DFT results

[PBEsol] Ga2AgZr [P4/mmm], external pressure of 6 GPa: lowest optical phonon at the zone centre (negative if imaginary) = 105.2 cm⁻¹
[HSE06] PtNi5 [P-6m2], +0.75% biaxial strain in the (0001) plane (remark: doubtful): lowest optical phonon at the zone centre (negative if imaginary) = 64.89 cm⁻¹
[PBEsol] Mn2La2O3S2 [I4/mmm], with the lattice vectors of La2Fe2O3S2: lowest optical phonon at the zone centre (negative if imaginary) = 75.58 cm⁻¹
[PBEsol] zinc-blende SiGe [F-43m], +2.4% uniaxial strain along [001]: lowest optical phonon at the zone centre (negative if imaginary) = 403.8 cm⁻¹